First-principles data

Compound	Symmetry	Case	Theory	Calculated energy gap [eV]	lab value
triclinic HfZr3Ti2S4Se8	P1, No. 1	-	HSE06+D3(BJ)	0.81	-
monoclinic Ca2Pd2Sn3Ge	Cm, No. 8	-	DFT-PBEsol	0.00	-
monoclinic CuAgAl2O4	P2/m, No. 10	-	DFT-HSE06	3.01	-
Ba2VO4	I4/mmm	(001) surface, 19.9 Å film	DFT-HSE06	1.88	-
rhombohedral Cu3Sb	R-3m, No. 166	-	DFT-PBEsol	0.00	-
Ir2CoNi	-	(100)-oriented slab, thickness t ≈ 7 Å	PBEsol+DMFT	0.00	-
MgLaZn	P-62m	(10-10) surface, 6.4 Å film	DFT-HSE06	0.00	-
orthorhombic La2Al4Sn3Si	Amm2, No. 38	-	HSE12s+SOC	0.00	-
RbKAuAs	Ama2	(110) surface, 7.3 Å film	DFT-PBEsol	0.00	-
cubic MgZrRhIn	F-43m, No. 216	-	MS-B86bl	0.50	-
hexagonal SrZnOTe (11-20) surface	P6_3mc, No. 186	t_film = 6.2 Å	DFT-r2SCAN	2.91	-
Pt (110) surface	-	t_film = 9.7 Å	DFT-HSE06	0.00	bulk Pt (Fm-3m): band gap = 0 eV (a metal, no gap)
orthorhombic Na3H2I	Immm, No. 71	-	HISS	5.10	-
Ti2TaMo3	-	(110)-oriented slab, thickness of about 9 Å, with substitution of the outermost Ti by W	HISS	0.00	-
monoclinic In2Ga4Te5Se	Cm, No. 8	two-dimensional crystal, 1-layer-thick film	DFT (LDA)	1.49	-
NaGaO2	-	(010)-oriented slab, thickness of about 7 Å, with substitution of the outermost Na by Cu	HISS	3.95	-
rhombohedral NiCuAl3	R3m, No. 160	-	DFT-PBEsol	0.00	-
cubic AgS2 (001) surface	Pa-3, No. 205	t_film = 15.3 Å	BEEF-vdW	0.00	-
monoclinic LaY4As5 (110) surface	C2/m, No. 12	t_film = 7.8 Å	DFT-r2SCAN	0.66	-
monoclinic Si	P2_1/m, No. 11	-	DFT-r2SCAN	0.44	Si (diamond structure, Fd-3m): band gap = 1.12 eV
trigonal Co2Ag (10-10) surface	P-3m1, No. 164	t_film = 9.1 Å	DFT-HSE06	0.00	-
cubic KAt (110) surface	Fm-3m, No. 225	t_film = 12.7 Å	DFT-PBEsol	2.74	-
Pd3Sn4	R-3m	-	DFT-r2SCAN	0.00	-
trigonal NiRe2O8	P-3m1, No. 164	two-dimensional crystal, 1-layer-thick film	rMS-RPBEl	2.66	-
monoclinic ordered Sc0.5Ga0.5N (010) surface	Cm, No. 8	t_film = 5.1 Å	DFT-HSE06	2.55	-
trigonal PtSbSe (11-20) surface	P3m1, No. 156	t_film = 11.7 Å	DFT-HSE06	0.00	-
tetragonal K2CdSiTe4	I-42m, No. 121	-	EV93	1.54	-
rhombohedral Ti2SiN	R-3m, No. 166	-	DFT-HSE06	0.00	-
Cu2Al	-	(001)-oriented slab, thickness of about 11 Å, with substitution of the outermost Al by In	DFT-HSE06	0.00	-
Ba2SrAg	Pnma	(010) surface, 16.6 Å film	BLYP	0.00	-
hexagonal Y2Ir3Ga (10-10) surface	P6_3/mmc, No. 194	t_film = 9.5 Å	HISS	0.00	-
tetragonal MnFeCoPd	P4mm, No. 99	-	BLYP	0.00	-